When Ge on Si's site next to interstitial Co in diamond cubic Si (Fd-3m) (charge +1, spin 1, about C2v symmetry) is calculated with PBEsol on HSE06 geometries, the net spin magnetization summed over all Co sites is 1.31 electrons, the net spin magnetization summed over all Ge sites is 0.01 electrons and the net spin magnetization summed over all Si sites is 0.68 electrons.

We ran LAK on r2SCAN geometries on an O atom (bonded to 1 Ga and 2 Zn at 1.80 to 2.01 Å) in amorphous InGaZnO4 of low density (4.75 g/cm³) (defect-free, quenched sample 6) (remark: such values missed their lab check; a learned potential made the glass) and found that its NQCC C_Q for ¹⁷O is 3.78 MHz.

We ran PBEsol ΔSCF on r2SCAN+rVV10 geometries on a Hf atom (in HfI3; bonded to 3 I, and to 4 N of the surface) of the adsorbed product of the step N-H* + HfI4 → N-HfI3* + HI on β-Si$_{3}$N$_{4}$(0001) surface with 6.0 NH$_{2}$ and 6.0 NH groups per nm² (coverage 0.67 per nm²) (remark: not checked against measurements; the product may have lower forms; less sure for a transition metal in a compound) and found that its Hf 4f7/2 chemical shift referenced to the hafnium atom bonded to 4 I in the free HfI$_{4}$ molecule is -3.15 eV.

We ran r2SCAN+rVV10 on a stack of α-In2Se3 (fourfold side down), α-In2Se3 (fourfold side up) and α-In2Se3 (fourfold side down) (bottom to top) in AbBcA BcAaB AbBcA stacking (sites lettered from the bottom, anions in capitals) (remark: not checked against measurements) and found that its calculated band gap is 0.86 eV.

We ran G₀W₀@r2SCAN + r2SCAN relaxation energies on interstitial Pd in 3C-SiC (F-43m) (remark: a lower state may be missing; less sure for a partly filled d or f shell; not converged with the cell's size; not checked against measurements) and found that its (+/2+) charge transition level above the VBM is 0.48 eV and its (0/+) charge transition level above the VBM is 0.96 eV.

We ran r2SCAN-D4//ωB97X-D3(BJ) on the gas-phase ion-pair dissociation e⁻ + RhBr(CO)$_{2}$ → Rh(CO)$_{2}$⁺ + Br⁻ + e⁻ (remark: not checked against measurements; a ground state's spin is unsure) and found that its thermochemical reaction threshold ΔE(0 K) is 8.01 eV.

We ran r2SCAN+rVV10 on the reaction [C2H3O2]* + WCl5 → Cl* + [C2H3O2]WCl4* at a full inhibitor layer of acetic acid (bound by AcOH → C2H3O2* + ½ H2; 5.6 per nm²) on clean (100) surface of TiN (1.78 nm² cell) (remark: an unconfirmed saddle) and found that its W–O distance of the forming or breaking bond in the activated complex is 2.08 angstrom, its Cl–Ti distance of the forming or breaking bond in the activated complex is 2.31 angstrom, its W–Cl distance of the forming or breaking bond in the activated complex is 3.15 angstrom and its O–Ti distance of the forming or breaking bond in the activated complex is 4.53 angstrom.

We ran transition-state theory on PBE0-D3(BJ)//ωB97M-V on the gas-phase reaction BH2(vinyl) → BH3 + C2H2 (remark: not checked against measurements; the saddle lies below the separated products) and found that its log10 k$_{uni}$ (s⁻¹) in the high-pressure limit at 200 °C is -8.8, its log10 k$_{uni}$ (s⁻¹) in the high-pressure limit at 300 °C is -4.4 and its log10 k$_{uni}$ (s⁻¹) in the high-pressure limit at 400 °C is -1.3.